First-principles data

* an isolated pair of neutral Na and Hf atoms, lowest electronic state found: scalar-relativistic r2SCAN highest occupied molecular orbital energy at a separation of 0.25 Å -3.71 eV, highest occupied molecular orbital energy at a separation of 0.3 Å -3.07 eV, highest occupied molecular orbital energy at a separation of 0.35 Å -2.94 eV, highest occupied molecular orbital energy at a separation of 0.4 Å -2.87 eV, highest occupied molecular orbital energy at a separation of 0.45 Å -2.83 eV, highest occupied molecular orbital energy at a separation of 0.5 Å -2.81 eV